Relaxed structures from a DFT study of an O vacancy near the interface of amorphous HfO2 on amorphous SiO2 (model 2)

They can include metastable forms and reference structures, such as a clean host or a free molecule. Learned potentials proposed many of the starting structures, and made any amorphous part.

A reaction's end (HHf40O149Si35, net moment 1 μB), relaxed in r2SCAN:
225
Lattice="11 0 0 0 11 0 0 0 24.807" pbc="T T T"
O 3.117 1.693 0.023
Hf 7.722 1.758 0.321
O 7.234 8.047 0.48
O 4.96 9.411 0.453
O 2.424 9.908 0.462
O 0.793 7.657 0.618
Hf 1.403 0.739 0.692
O 8.729 3.329 1.022
Hf 6.649 4.513 1.086
O 5.334 6.171 1.159
Hf 8.61 9.26 1.32
O 4.563 3.838 1.466
Hf 10.546 4.202 1.46
Hf 4.518 1.856 1.635
O 0.281 2.217 1.647
O 8.244 0.223 1.729
Hf 3.386 5.539 1.657
Hf 5.393 8.044 1.836
O 6.535 2.247 2.015
O 3.365 7.748 1.954
Hf 1.516 8.678 2.127
O 1.561 4.484 2.16
O 0.643 10.655 2.235
O 9.941 8.495 2.475
O 2.74 1.251 2.59
O 7.401 5.255 2.675
O 6.834 9.225 2.835
O 5.103 0.305 2.904
O 10.245 5.476 2.982
Hf 7.06 0.381 3.361
Hf 0.652 1.385 3.543
O 1.147 7.231 3.561
O 3.252 5.658 3.691
O 5.405 7.209 3.914
Hf 1.251 5.155 4.024
Hf 10.111 7.292 4.033
O 2.277 9.631 4.147
Hf 3.599 0.184 4.31
O 0.007 3.196 4.381
Hf 7.175 5.529 4.56
O 7.539 1.789 4.703
O 10.18 0.76 4.768
O 8.231 7.306 4.78
O 7.88 10.148 4.916
O 1.967 1.315 5.05
O 5.495 4.432 5.006
Hf 6.46 8.608 5.012
O 4.445 1.892 5.07
O 4.966 9.994 5.243
O 10.709 8.881 5.259
O 8.115 4.083 5.418
Hf 4.246 6.014 5.426
O 10.963 5.976 5.493
Hf 9.43 2.593 5.661
O 2.405 4.532 5.662
Hf 1.65 8.963 5.949
Hf 6.161 2.681 5.97
O 6.261 6.672 6.142
Hf 9.466 10.361 6.129
Hf 2.893 2.728 6.227
O 3.042 7.497 6.201
O 2.81 10.413 6.835
O 6.032 0.911 7.047
O 6.337 8.931 7.043
O 8.908 1.079 7.102
O 10.006 3.795 7.225
O 4.521 3.152 7.267
Hf 0.068 5.551 7.399
O 8.911 8.938 7.536
O 0.317 10.117 7.46
Hf 4.857 10.255 7.518
O 4.378 5.705 7.642
O 0.987 7.535 7.736
O 1.822 2.176 7.788
O 7.14 3.268 7.757
Hf 7.464 7.362 7.767
O 9.386 6.469 8.047
O 1.833 5.027 8.257
Hf 2.963 6.863 8.336
Hf 1.702 0.197 8.639
Hf 7.285 1.24 8.716
Hf 10.483 8.569 8.745
Hf 5.321 4.165 8.824
O 7.001 5.548 8.807
O 3.929 8.643 8.766
Hf 8.712 4.289 8.934
O 3.617 0.541 9.046
O 6.062 10.588 9.122
Hf 1.496 3.405 9.511
O 10.708 4.605 9.491
O 7.151 8.08 9.535
O 5.862 2.358 9.712
O 8.816 2.422 9.652
O 0.518 1.537 9.755
O 3.51 3.489 9.973
O 1.676 9.574 10.016
O 10.221 10.007 10.176
O 8.028 0.136 10.373
O 2.913 6.763 10.391
O 10.74 7.421 10.416
O 5.176 5.34 10.509
Hf 9.834 0.978 10.825
Hf 4.394 1.384 10.782
O 8.645 5.398 10.784
Hf 3.481 8.728 10.82
Hf 6.541 9.621 10.812
Hf 6.816 6.482 10.956
O 4.572 10.368 11.227
O 1.475 4.513 11.258
O 5.309 7.984 11.269
Hf 10.617 5.445 11.394
Hf 3.453 5.035 11.622
Hf 0.238 9 11.731
O 2.646 1.709 11.755
O 7.9 8.099 11.846
O 9.997 3.378 11.906
O 5.913 1.289 12.133
O 0.369 0.373 12.207
O 2.146 9.008 12.617
O 8.618 1.364 12.669
O 4.721 3.976 12.801
O 6.499 5.94 12.844
O 0.311 7.054 12.756
Si 1.613 1.197 12.889
O 7.424 3.56 12.905
O 7.21 10.174 12.898
Si 8.9 2.98 13.004
O 9.794 9.402 13.041
Si 7.083 0.811 13.056
Si 8.285 8.905 13.171
O 2.729 6.013 13.25
Si 6.142 4.478 13.386
O 1.083 2.407 13.827
O 0.325 4.911 13.778
Si 1.271 6.266 13.844
O 2.426 0.236 13.919
Si 2.348 9.653 14.128
O 9.583 3.11 14.466
O 6.886 1.171 14.601
Si 0.162 3.489 14.562
O 7.924 8.214 14.565
O 3.714 9.034 14.688
O 6.206 4.396 15.008
O 1.122 9.349 15.161
O 1.28 6.828 15.372
O 8.39 5.838 15.661
O 5.883 10.038 15.766
Si 6.068 0.63 15.877
Si 8.503 7.456 15.87
O 4.618 1.348 15.996
Si 4.622 9.057 16.011
O 0.56 3.752 16.095
O 10.01 7.947 16.061
Si 0.605 8.122 16.105
Si 7.242 4.793 16.173
O 5.146 7.568 16.298
O 7.879 3.47 16.853
O 2.198 1.929 16.951
O 6.965 0.986 17.169
O 7.6 7.82 17.174
Si 3.802 1.933 17.294
O 6.381 5.509 17.348
O 3.766 9.58 17.273
Si 1.156 3.072 17.425
Si 6.164 7.093 17.467
O 0.958 8.334 17.676
Si 7.042 2.47 17.817
H 5.661 2.992 17.966
O 10.954 2.439 18.315
O 1.927 4.169 18.367
O 4.008 0.879 18.537
Si 3.635 10.319 18.71
O 5.535 7.426 18.887
Si 0.88 9.103 19.121
O 2.133 10.105 19.221
O 7.7 2.328 19.255
O 10.585 10.071 19.295
O 9.642 4.271 19.658
Si 10.569 2.937 19.811
O 4.627 9.694 19.811
Si 2.074 4.275 19.99
Si 5.21 8.257 20.219
O 8.196 10.887 20.239
O 0.868 8.092 20.389
Si 8.201 1.468 20.508
O 3.546 3.836 20.488
O 1.788 5.754 20.521
O 7.857 6.177 20.525
O 9.058 8.43 20.463
Si 9.509 9.963 20.5
O 0.945 3.273 20.603
O 9.774 1.849 20.686
Si 9.079 5.168 20.882
O 4.216 7.386 21.14
O 6.556 8.489 21.053
Si 7.908 7.643 21.234
O 10.3 6.088 21.341
Si 0.765 6.745 21.284
O 5.941 4.162 21.64
O 7.284 1.914 21.756
Si 4.356 3.973 21.882
O 10.086 10.291 21.969
O 8.544 4.201 22.067
Si 7.168 3.415 22.386
O 4.198 2.51 22.628
O 3.866 5.32 22.661
Si 4.279 6.916 22.695
O 1.104 6.948 22.844
O 8.219 7.542 22.824
O 3.875 10.767 23.212
O 5.768 6.968 23.298
O 3.475 8.098 23.497
Si 9.976 10.806 23.493
Si 4.226 1.285 23.672
O 8.795 0.885 23.754
O 0.373 0.511 23.888
O 6.861 3.251 23.968
Si 7.221 7.024 23.991
Si 3.687 9.503 24.288
Si 1.037 6.431 24.396
O 9.637 9.597 24.525
O 7.646 5.623 24.594
O 5.521 1.213 24.687
O 10.922 5.265 24.678
O 2.476 5.798 24.771

A reaction's end (HHf40O149Si35, net moment 1 μB), relaxed in r2SCAN:
225
Lattice="11 0 0 0 11 0 0 0 24.807" pbc="T T T"
Hf 7.721 1.788 0.312
O 4.973 9.384 0.434
O 7.263 8.033 0.483
O 2.44 9.9 0.456
Hf 1.409 0.736 0.669
O 0.727 7.702 0.71
O 8.718 3.35 1.043
Hf 6.632 4.516 1.089
O 5.314 6.171 1.131
Hf 8.617 9.286 1.286
O 4.518 3.854 1.411
Hf 10.528 4.216 1.47
Hf 4.519 1.877 1.61
O 0.29 2.221 1.622
Hf 3.351 5.559 1.608
O 8.22 0.239 1.719
Hf 5.41 8.032 1.829
O 3.376 7.76 1.947
O 6.513 2.325 1.982
O 1.547 4.505 2.139
Hf 1.559 8.711 2.162
O 0.655 10.666 2.228
O 9.88 8.538 2.513
O 2.748 1.259 2.575
O 7.372 5.299 2.665
O 6.835 9.225 2.834
O 5.12 0.333 2.883
O 10.237 5.493 2.993
Hf 7.069 0.36 3.37
Hf 0.667 1.398 3.524
O 1.152 7.249 3.571
O 3.259 5.662 3.653
O 5.411 7.21 3.905
Hf 1.259 5.17 4.013
Hf 10.112 7.311 4.031
O 2.299 9.639 4.148
Hf 3.62 0.2 4.291
O 0.019 3.206 4.36
Hf 7.184 5.534 4.559
O 7.552 1.785 4.689
O 10.199 0.768 4.758
O 8.246 7.304 4.825
O 7.896 10.144 4.914
O 1.984 1.32 5.034
O 5.507 4.431 5.001
Hf 6.465 8.607 5.005
O 4.461 1.894 5.065
O 4.989 10.013 5.225
O 10.729 8.892 5.263
O 8.125 4.077 5.404
Hf 4.247 6.01 5.401
O 10.982 5.981 5.491
O 2.431 4.535 5.636
Hf 9.448 2.597 5.651
Hf 6.182 2.679 5.961
Hf 1.668 8.968 5.956
O 6.255 6.673 6.133
Hf 9.485 10.367 6.124
Hf 2.907 2.73 6.216
O 3.06 7.499 6.193
O 2.832 10.41 6.845
O 6.058 0.911 7.046
O 6.347 8.933 7.033
O 8.93 1.087 7.094
O 10.027 3.8 7.213
O 4.538 3.139 7.258
Hf 0.082 5.562 7.392
O 8.925 8.95 7.533
O 0.337 10.124 7.464
Hf 4.88 10.264 7.521
O 4.387 5.694 7.625
O 7.163 3.264 7.748
Hf 7.481 7.363 7.743
O 1.007 7.543 7.732
O 1.839 2.166 7.776
O 9.404 6.479 8.041
O 1.848 5.027 8.236
Hf 2.987 6.863 8.328
Hf 1.731 0.192 8.65
Hf 7.316 1.242 8.716
Hf 10.496 8.571 8.741
Hf 5.338 4.159 8.805
O 7.02 5.546 8.786
O 3.957 8.637 8.77
Hf 8.732 4.284 8.926
O 3.65 0.538 9.049
O 6.094 10.592 9.123
Hf 1.514 3.404 9.485
O 10.725 4.596 9.49
O 7.163 8.075 9.512
O 5.898 2.365 9.714
O 8.849 2.422 9.654
O 0.55 1.539 9.767
O 3.523 3.475 9.957
O 1.706 9.571 10.021
O 10.246 10.01 10.177
O 8.056 0.142 10.386
O 2.925 6.757 10.382
O 10.747 7.416 10.406
O 5.179 5.35 10.468
Hf 9.861 0.981 10.839
Hf 4.447 1.368 10.791
O 8.658 5.373 10.767
Hf 3.508 8.716 10.822
Hf 6.574 9.605 10.806
Hf 6.835 6.465 10.923
O 1.492 4.489 11.248
O 4.612 10.353 11.227
O 5.337 7.972 11.27
Hf 10.631 5.414 11.402
Hf 3.476 5.012 11.591
Hf 0.258 8.977 11.718
O 2.709 1.642 11.765
O 7.935 8.062 11.816
O 9.99 3.397 11.97
O 5.983 1.263 12.138
O 0.39 0.378 12.222
O 2.152 8.992 12.62
O 8.674 1.35 12.713
O 4.764 3.909 12.714
O 0.353 7.029 12.732
O 6.529 5.878 12.794
Si 1.66 1.168 12.896
O 7.26 10.128 12.888
O 9.821 9.352 13.045
Si 7.143 0.766 13.064
Si 8.966 2.953 13.124
O 7.481 3.524 13.141
O 2.777 5.988 13.23
Si 8.316 8.84 13.159
Si 6.134 4.447 13.388
O 1.201 2.42 13.811
O 0.365 4.904 13.766
Si 1.319 6.253 13.822
O 2.417 0.195 13.958
Si 2.301 9.614 14.149
O 7.951 8.089 14.524
O 6.942 1.06 14.621
O 9.736 3.049 14.554
Si 0.305 3.491 14.583
O 3.627 8.951 14.745
O 5.993 4.483 15.007
O 1.035 9.32 15.142
O 1.329 6.821 15.347
O 8.277 5.7 15.696
O 5.893 9.873 15.662
Si 6.101 0.451 15.846
H 3.533 5.122 15.894
Si 8.468 7.321 15.851
O 4.642 1.165 15.998
O 9.995 7.755 16.047
Si 4.597 8.971 16.018
O 0.864 3.832 16.051
Si 0.572 8.066 16.086
Si 7.05 4.73 16.195
O 5.089 7.476 16.32
O 7.506 3.316 16.816
O 7.569 7.742 17.14
O 6.927 0.796 17.194
O 2.895 2.664 17.19
O 3.842 9.552 17.317
Si 4.312 1.925 17.427
O 6.287 5.459 17.426
Si 1.499 3.415 17.471
Si 6.128 7.055 17.49
O 0.913 8.315 17.653
Si 6.647 2.314 17.773
O 0.297 2.589 18.219
O 1.882 4.621 18.507
O 4.019 0.841 18.611
Si 3.623 10.289 18.74
O 5.545 7.475 18.899
Si 0.838 9.11 19.085
O 7.275 2.347 19.247
O 2.088 10.117 19.151
O 10.545 10.08 19.238
O 9.602 4.329 19.478
Si 10.606 3.038 19.624
O 4.528 9.65 19.906
Si 2.04 4.448 20.126
O 8.139 10.916 20.103
Si 8.112 1.508 20.337
O 9.697 1.888 20.276
Si 5.202 8.241 20.262
O 0.848 8.123 20.372
Si 9.459 10.027 20.439
O 3.496 3.871 20.54
O 7.848 6.222 20.465
O 9.05 8.481 20.486
O 0.854 3.427 20.598
Si 9.07 5.189 20.755
O 1.865 5.847 20.865
O 6.552 8.512 21.081
O 10.297 6.091 21.233
O 4.264 7.29 21.156
Si 7.908 7.662 21.232
Si 0.703 6.848 21.362
O 5.958 4.11 21.587
O 7.401 1.899 21.731
Si 4.382 3.946 21.896
O 8.566 4.21 21.945
O 10.023 10.432 21.897
Si 7.216 3.402 22.328
O 4.225 2.466 22.6
Si 4.308 6.875 22.724
O 3.951 5.265 22.758
O 8.242 7.51 22.813
O 0.868 7.149 22.933
O 3.894 10.737 23.201
O 5.792 6.994 23.317
O 3.472 8.072 23.479
Si 9.981 10.845 23.457
Si 4.244 1.255 23.657
O 0.412 0.482 23.849
O 8.855 0.956 23.785
O 6.902 3.252 23.912
Si 7.25 7.011 23.992
Si 3.695 9.476 24.276
Si 0.937 6.517 24.44
O 9.619 9.619 24.465
O 7.652 5.605 24.593
O 5.536 1.209 24.677
O 10.851 5.323 24.71
O 2.393 5.876 24.743
O 3.126 1.674 24.803

A reaction's end (HHf40O149Si35, net moment 1 μB), relaxed in r2SCAN:
225
Lattice="11 0 0 0 11 0 0 0 24.807" pbc="T T T"
Hf 7.72 1.788 0.312
O 4.973 9.382 0.433
O 7.262 8.031 0.486
O 2.439 9.898 0.452
Hf 1.409 0.735 0.668
O 0.724 7.702 0.712
O 8.718 3.349 1.044
Hf 6.631 4.515 1.091
O 5.313 6.17 1.133
Hf 8.616 9.287 1.286
O 4.515 3.854 1.41
Hf 10.528 4.216 1.469
Hf 4.517 1.877 1.609
O 0.29 2.22 1.621
Hf 3.35 5.56 1.607
O 8.218 0.24 1.719
Hf 5.41 8.031 1.829
O 3.376 7.76 1.947
O 6.511 2.328 1.981
O 1.546 4.506 2.138
Hf 1.559 8.71 2.161
O 0.654 10.665 2.227
O 9.877 8.538 2.514
O 2.748 1.258 2.574
O 7.372 5.298 2.667
O 6.835 9.225 2.835
O 5.12 0.333 2.882
O 10.236 5.493 2.993
Hf 7.069 0.359 3.371
Hf 0.667 1.397 3.523
O 1.151 7.249 3.571
O 3.258 5.662 3.652
O 5.41 7.21 3.904
Hf 1.258 5.169 4.013
Hf 10.112 7.31 4.031
O 2.298 9.639 4.148
Hf 3.62 0.199 4.29
O 0.019 3.206 4.36
Hf 7.184 5.534 4.561
O 7.553 1.785 4.688
O 10.199 0.767 4.758
O 8.246 7.303 4.829
O 7.896 10.144 4.914
O 1.984 1.32 5.034
O 5.507 4.43 5.001
Hf 6.465 8.607 5.004
O 4.461 1.893 5.064
O 4.989 10.013 5.224
O 10.729 8.891 5.263
O 8.125 4.077 5.404
Hf 4.247 6.009 5.401
O 10.981 5.98 5.491
O 2.431 4.534 5.635
Hf 9.448 2.596 5.651
Hf 6.182 2.678 5.96
Hf 1.668 8.968 5.956
O 6.253 6.673 6.132
Hf 9.486 10.367 6.124
Hf 2.907 2.729 6.215
O 3.059 7.498 6.192
O 2.832 10.41 6.845
O 6.059 0.911 7.044
O 6.348 8.933 7.032
O 8.93 1.087 7.094
O 10.027 3.8 7.214
O 4.537 3.138 7.258
Hf 0.081 5.562 7.392
O 8.924 8.951 7.534
O 0.338 10.123 7.464
Hf 4.88 10.264 7.519
O 4.386 5.692 7.623
O 7.164 3.262 7.748
Hf 7.481 7.362 7.741
O 1.008 7.542 7.732
O 1.838 2.165 7.775
O 9.405 6.48 8.043
O 1.847 5.026 8.236
Hf 2.988 6.862 8.327
Hf 1.732 0.191 8.65
Hf 7.317 1.242 8.715
Hf 10.496 8.57 8.741
Hf 5.339 4.158 8.803
O 7.021 5.544 8.784
O 3.959 8.636 8.768
Hf 8.732 4.283 8.927
O 3.651 0.538 9.049
O 6.096 10.592 9.12
Hf 1.513 3.403 9.484
O 10.725 4.595 9.491
O 7.158 8.073 9.508
O 5.899 2.365 9.714
O 8.85 2.421 9.655
O 0.55 1.538 9.768
O 3.522 3.474 9.955
O 1.706 9.57 10.021
O 10.248 10.009 10.177
O 8.057 0.141 10.385
O 2.924 6.757 10.382
O 10.748 7.416 10.408
O 5.178 5.351 10.463
Hf 9.861 0.978 10.84
Hf 4.448 1.369 10.791
O 8.658 5.374 10.766
Hf 3.51 8.715 10.821
Hf 6.575 9.605 10.803
Hf 6.835 6.463 10.921
O 1.492 4.488 11.248
O 4.614 10.353 11.225
O 5.338 7.971 11.271
Hf 10.632 5.414 11.403
Hf 3.477 5.01 11.588
Hf 0.262 8.976 11.718
O 2.71 1.641 11.765
O 7.936 8.063 11.808
O 9.986 3.403 11.976
O 5.984 1.264 12.138
O 0.392 0.377 12.223
O 2.16 8.991 12.616
O 8.674 1.353 12.713
O 4.765 3.901 12.705
O 0.362 7.029 12.733
O 6.526 5.873 12.791
Si 1.663 1.166 12.897
O 7.262 10.128 12.884
O 9.822 9.351 13.041
Si 7.144 0.766 13.063
Si 8.966 2.955 13.13
O 7.479 3.524 13.158
O 2.785 5.978 13.231
Si 8.317 8.84 13.151
Si 6.128 4.445 13.389
O 1.204 2.418 13.813
O 0.368 4.904 13.767
Si 1.328 6.249 13.822
O 2.422 0.192 13.957
Si 2.307 9.61 14.145
O 7.946 8.082 14.51
O 6.942 1.056 14.621
O 9.741 3.046 14.558
Si 0.308 3.491 14.584
O 3.631 8.944 14.744
O 5.968 4.488 15.007
O 1.036 9.313 15.13
O 1.351 6.816 15.349
O 8.265 5.687 15.676
O 5.895 9.87 15.66
Si 6.1 0.448 15.846
Si 8.47 7.306 15.829
O 4.641 1.162 15.998
O 0.871 3.837 16.05
O 10.002 7.727 16.008
Si 4.599 8.969 16.019
Si 0.573 8.058 16.072
Si 7.035 4.727 16.187
O 5.091 7.478 16.335
O 7.492 3.312 16.805
O 7.587 7.737 17.123
O 6.924 0.793 17.196
O 2.904 2.684 17.182
O 3.84 9.562 17.31
Si 4.31 1.924 17.427
O 6.291 5.462 17.428
Si 1.499 3.416 17.471
Si 6.147 7.059 17.491
O 0.885 8.324 17.642
Si 6.642 2.312 17.772
O 0.297 2.589 18.217
O 1.876 4.621 18.511
H 3.024 7.025 18.506
O 4 0.843 18.61
Si 3.62 10.287 18.738
O 5.607 7.494 18.911
Si 0.83 9.107 19.082
O 7.275 2.349 19.244
O 2.086 10.105 19.151
O 10.543 10.082 19.241
O 9.6 4.332 19.478
Si 10.603 3.039 19.622
O 4.534 9.653 19.901
Si 2.037 4.446 20.13
O 8.136 10.916 20.1
Si 8.109 1.508 20.334
O 9.695 1.888 20.272
Si 5.216 8.25 20.266
O 0.839 8.115 20.366
Si 9.455 10.028 20.439
O 3.493 3.869 20.539
O 7.845 6.226 20.474
O 9.048 8.482 20.488
O 0.851 3.424 20.598
Si 9.066 5.19 20.757
O 1.862 5.843 20.874
O 6.554 8.525 21.106
O 10.294 6.088 21.238
O 4.278 7.288 21.15
Si 7.907 7.666 21.241
Si 0.699 6.846 21.364
O 5.956 4.108 21.584
O 7.398 1.897 21.729
Si 4.38 3.945 21.894
O 8.563 4.207 21.944
O 10.019 10.434 21.898
Si 7.213 3.4 22.327
O 4.224 2.465 22.6
Si 4.313 6.874 22.719
O 3.95 5.266 22.753
O 8.248 7.509 22.821
O 0.865 7.154 22.933
O 3.895 10.737 23.199
O 5.796 6.986 23.319
O 3.477 8.072 23.471
Si 9.979 10.847 23.457
Si 4.243 1.254 23.657
O 0.411 0.482 23.848
O 8.854 0.959 23.785
O 6.901 3.252 23.911
Si 7.253 7.008 23.997
Si 3.696 9.475 24.273
Si 0.936 6.519 24.44
O 9.617 9.621 24.466
O 7.655 5.603 24.599
O 5.534 1.208 24.676
O 10.851 5.323 24.708
O 2.393 5.879 24.742
O 3.124 1.674 24.802

A reaction's end (HHf40O149Si35, net moment 1 μB), relaxed in r2SCAN:
225
Lattice="11 0 0 0 11 0 0 0 24.807" pbc="T T T"
O 3.119 1.693 0.02
Hf 7.725 1.758 0.317
O 7.24 8.045 0.476
O 4.964 9.411 0.45
O 2.428 9.909 0.461
O 0.792 7.661 0.624
Hf 1.406 0.74 0.689
O 8.731 3.329 1.02
Hf 6.651 4.514 1.081
O 5.335 6.171 1.153
Hf 8.614 9.261 1.318
O 4.564 3.838 1.461
Hf 10.548 4.202 1.46
Hf 4.521 1.857 1.633
O 0.284 2.217 1.645
O 8.247 0.224 1.726
Hf 3.387 5.54 1.652
Hf 5.397 8.043 1.833
O 6.537 2.248 2.011
O 3.369 7.749 1.951
Hf 1.522 8.681 2.13
O 1.563 4.485 2.157
O 0.646 10.657 2.233
O 9.941 8.497 2.477
O 2.743 1.251 2.588
O 7.402 5.256 2.67
O 6.838 9.224 2.832
O 5.106 0.305 2.901
O 10.247 5.476 2.982
Hf 7.064 0.38 3.358
Hf 0.656 1.385 3.541
O 1.151 7.232 3.56
O 3.256 5.658 3.686
O 5.409 7.208 3.91
Hf 1.255 5.156 4.022
Hf 10.114 7.292 4.032
O 2.28 9.63 4.145
Hf 3.603 0.184 4.307
O 0.011 3.196 4.379
Hf 7.178 5.528 4.556
O 7.542 1.788 4.7
O 10.184 0.76 4.766
O 8.234 7.305 4.779
O 7.883 10.148 4.914
O 1.971 1.313 5.047
O 5.499 4.431 5.003
Hf 6.463 8.607 5.01
O 4.448 1.891 5.068
O 4.969 9.993 5.24
O 10.713 8.88 5.257
O 8.119 4.082 5.413
Hf 4.249 6.013 5.423
O 10.968 5.975 5.491
Hf 9.433 2.592 5.659
O 2.411 4.531 5.657
Hf 1.653 8.962 5.947
Hf 6.165 2.679 5.967
O 6.264 6.671 6.139
Hf 9.469 10.361 6.127
Hf 2.896 2.728 6.225
O 3.046 7.496 6.198
O 2.813 10.411 6.834
O 6.035 0.909 7.045
O 6.339 8.93 7.041
O 8.912 1.078 7.099
O 10.009 3.795 7.223
O 4.525 3.15 7.265
Hf 0.071 5.551 7.397
O 8.913 8.938 7.534
O 0.32 10.116 7.458
Hf 4.86 10.254 7.516
O 4.381 5.704 7.639
O 0.991 7.534 7.733
O 1.825 2.174 7.785
O 7.145 3.267 7.754
Hf 7.466 7.361 7.764
O 9.389 6.47 8.044
O 1.837 5.025 8.253
Hf 2.967 6.862 8.334
Hf 1.706 0.194 8.638
Hf 7.289 1.239 8.713
Hf 10.485 8.567 8.742
Hf 5.325 4.164 8.821
O 7.005 5.546 8.805
O 3.934 8.641 8.765
Hf 8.715 4.287 8.933
O 3.621 0.54 9.043
O 6.065 10.588 9.12
Hf 1.5 3.404 9.507
O 10.712 4.604 9.488
O 7.154 8.078 9.533
O 8.82 2.42 9.65
O 5.866 2.358 9.708
O 0.524 1.536 9.753
O 3.513 3.487 9.97
O 1.682 9.574 10.016
O 10.227 10.005 10.172
O 8.034 0.133 10.369
O 2.917 6.76 10.388
O 10.744 7.419 10.413
O 5.179 5.339 10.505
Hf 9.839 0.976 10.822
Hf 4.399 1.382 10.778
O 8.648 5.396 10.781
Hf 3.484 8.725 10.819
Hf 6.545 9.619 10.81
Hf 6.82 6.48 10.954
O 4.575 10.365 11.224
O 1.478 4.511 11.256
O 5.313 7.982 11.268
Hf 10.621 5.442 11.392
Hf 3.457 5.032 11.619
Hf 0.242 8.996 11.728
O 2.654 1.703 11.755
O 7.904 8.094 11.845
O 10.001 3.379 11.905
O 5.923 1.284 12.124
O 0.373 0.372 12.206
O 2.147 9.005 12.616
O 8.626 1.362 12.664
O 4.725 3.968 12.794
O 6.5 5.935 12.841
O 0.316 7.05 12.753
Si 1.619 1.194 12.888
O 7.43 3.558 12.906
O 7.217 10.171 12.895
Si 7.091 0.808 13.049
Si 8.906 2.978 13.003
O 9.798 9.397 13.039
O 2.734 6.009 13.249
Si 8.29 8.9 13.17
Si 6.144 4.472 13.383
O 1.091 2.405 13.827
O 0.331 4.908 13.78
Si 1.276 6.263 13.842
O 2.429 0.232 13.922
Si 2.345 9.649 14.129
O 9.592 3.104 14.464
O 6.892 1.171 14.592
Si 0.169 3.486 14.563
O 7.931 8.208 14.564
O 3.706 9.024 14.693
O 6.201 4.388 15.005
O 1.113 9.347 15.156
O 1.285 6.827 15.37
O 8.383 5.828 15.659
O 5.885 10.03 15.741
Si 6.096 0.617 15.876
Si 8.502 7.445 15.87
O 4.66 1.355 16.025
Si 4.625 9.055 16.008
O 0.567 3.748 16.096
O 10.01 7.931 16.067
Si 0.605 8.119 16.104
Si 7.237 4.778 16.172
O 5.141 7.565 16.302
O 7.896 3.46 16.841
O 2.256 1.983 16.96
O 7.033 0.935 17.154
O 7.596 7.807 17.172
Si 3.844 1.93 17.314
O 6.373 5.495 17.346
O 3.783 9.6 17.272
Si 1.176 3.088 17.429
Si 6.16 7.081 17.466
H 4.299 3.265 17.686
O 0.964 8.338 17.673
Si 7.044 2.44 17.793
O 10.983 2.43 18.316
O 1.914 4.2 18.378
O 4.019 0.889 18.559
Si 3.646 10.326 18.714
O 5.531 7.415 18.886
Si 0.887 9.108 19.118
O 7.708 2.324 19.24
O 2.142 10.109 19.216
O 10.593 10.075 19.294
O 9.652 4.268 19.649
Si 10.58 2.933 19.806
O 4.636 9.692 19.81
Si 2.073 4.287 20
Si 5.215 8.252 20.217
O 8.199 10.884 20.236
O 0.874 8.098 20.387
Si 8.204 1.467 20.498
O 3.546 3.842 20.489
O 1.797 5.763 20.542
O 7.865 6.175 20.514
O 9.067 8.429 20.458
Si 9.514 9.963 20.497
O 0.948 3.279 20.609
O 9.779 1.846 20.676
Si 9.086 5.165 20.871
O 6.564 8.483 21.045
O 4.219 7.388 21.141
Si 7.916 7.64 21.227
O 10.304 6.089 21.332
Si 0.764 6.755 21.288
O 5.945 4.163 21.637
O 7.288 1.915 21.745
Si 4.36 3.975 21.881
O 10.09 10.29 21.967
O 8.55 4.199 22.057
Si 7.174 3.415 22.378
O 4.202 2.511 22.625
O 3.874 5.321 22.664
Si 4.283 6.918 22.696
O 1.091 6.964 22.85
O 8.225 7.538 22.818
O 3.877 10.767 23.21
O 5.772 6.975 23.296
O 3.476 8.098 23.497
Si 9.979 10.806 23.49
O 8.796 0.884 23.75
Si 4.229 1.285 23.67
O 0.375 0.512 23.886
O 6.867 3.249 23.96
Si 7.227 7.025 23.986
Si 3.691 9.503 24.286
Si 1.033 6.438 24.399
O 9.64 9.598 24.523
O 7.647 5.622 24.588
O 5.524 1.214 24.685
O 10.92 5.27 24.679
O 2.473 5.803 24.768
